{"compound": "Sc6IrO12", "space_group": "R-3, rhombohedral", "system": "(11-20) slab, terminated by Sc over O", "method": "r²SCAN", "surface energy [J/m²]": 1.40}